Computed values

| compound | space group | theory | result |
|---|---|---|---|
| rhombohedral La8SbAs3Te4 | R-3m | r²SCAN+rVV10 | normalized first moment of the occupied Sb 5p projected density of states about E_F -2.42 eV; As 4s orbital occupancy per atom 1.5; normalized first moment of the occupied As 4s projected density of states about E_F -10.59 eV; As 4p orbital occupancy per atom 3.8; normalized first moment of the occupied As 4p projected density of states about E_F -2.61 eV; Te 5s orbital occupancy per atom 1.6 |
| BaSrHfZrO6 | P21 | DFT-r2SCAN | band gap pressure coefficient 20.0 meV/GPa; computed V(dE_g/dV) -3.21 eV; computed volume deformation potential of the minimum direct band gap -3.45 eV; bulk modulus 161 GPa |
| monoclinic MnPdAs6 | C2/m | DFT-r2SCAN | nearest-neighbour Mn–As distance 2.45 Å; first-neighbor distance r(As–As) 2.49 Å; nearest-neighbour Pd–As distance 2.50 Å |
| monoclinic Sn2Se3S | Pm | r²SCAN+rVV10 | occupied S 3p band center relative to the valence band maximum -2.28 eV |
| tetragonal La2ScPd4Ga3 | P-4m2 | DFT-r2SCAN | imaginary part of the interband dielectric function at 3 eV 8.6; imaginary part of the interband dielectric function at 5 eV 7.7 |
| tetragonal CuAu5Si | P4/mmm | DFT-r2SCAN | imaginary part of the interband dielectric function at 0.5 eV 84; imaginary part of the interband dielectric function at 0.75 eV 37; imaginary part of the interband dielectric function at 1 eV 23; imaginary part of the interband dielectric function at 1.25 eV 20; imaginary part of the interband dielectric function at 1.5 eV 13; imaginary part of the interband dielectric function at 2 eV 8.0 |
| InGa8Al2 | C2/m | DFT-r2SCAN | free-carrier plasma frequency 6.59 eV; rms band velocity at the Fermi level 10.1 ×10⁵ m/s; ρ_0 × λ 12.1 ×10⁻¹⁶ Ω m²; minimum plasma frequency 6.42 eV; largest principal plasma frequency 6.90 eV; ρλ product along the best axis 11.2 ×10⁻¹⁶ Ω m² |
| monoclinic KCoNpS3 | P21/m | DFT-r2SCAN | V/N 25 Å^3/atom |
| cubic CrAsSe | P213 | DFT-r2SCAN | band gap pressure coefficient 37.2 meV/GPa; computed V(dE_g/dV) -3.32 eV; computed volume deformation potential of the minimum direct band gap -2.68 eV; logarithmic volume derivative of the magnetic moment 0.50; bulk modulus 89.2 GPa |
| YHf2Sn | Cmcm | DFT-r2SCAN | V/N 25 Å^3/atom |
| WFe4Ir | F-43m | DFT-r2SCAN | W 5d partial density of states at the Fermi level per eV per W atom 0.77; Fe 3d partial density of states at the Fermi level per eV per Fe atom 0.53; Ir 5d partial density of states at the Fermi level per eV per Ir atom 0.62 |
| tetragonal Ca2Ir4GaSi3 | P-4m2 | DFT-r2SCAN | spectral width of the indefinite-permittivity range 0.00 eV; average interband dielectric loss factor ε″ over the 800–2500 nm band 37 |
| cubic SrRh4As12 | Im-3 | DFT-r2SCAN | imaginary part of the interband dielectric function at 0.5 eV 34; imaginary part of the interband dielectric function at 0.75 eV 21; imaginary part of the interband dielectric function at 1 eV 9.8; imaginary part of the interband dielectric function at 1.25 eV 6.1; imaginary part of the interband dielectric function at 1.5 eV 5.6; imaginary part of the interband dielectric function at 2 eV 12 |
| Cs2U3(HPO3)4(PO4)2 | C2/m | r²SCAN+U | electric field gradient V_zz at Cs 3.92 ×10²¹ V/m²; cesium electric field gradient (EFG) asymmetry parameter 0.52; absolute value of eQV_zz/h at the cesium nucleus 0.325 MHz; highest Cs NQR frequency 0.068 MHz |
| orthorhombic Sr2ZnBiSb | Cmc21 | DFT-HSE06 | computed E_g^dir 0.70 eV; computed band gap with SOC 0.28 eV; computed smallest direct gap including spin–orbit coupling (SOC) 0.28 eV |
| monoclinic Y2Mg2Pd3 | C2/m | DFT-r2SCAN | formation energy per atom -0.7 eV atom⁻¹ |